pair of neutral N and Ca atoms in vacuum, lowest-energy state found, zero impact parameter, as a function of c.m. collision energy by scalar-relativistic Hartree-Fock (remark: not checked against measurements; the basis may hold a barely bound electron too tightly) -> distance of closest approach (at 300 eV) 0.547 Å
Kr + Kr system (two neutral atoms in free space), lowest-energy state found, zero impact parameter, as a function of c.m. collision energy by scalar-relativistic CCSD(T) (remark: the same calculation in r2SCAN missed its lab check on noble gases' repulsion below 80 eV) -> distance of closest approach (at 1000 eV) 0.624 Å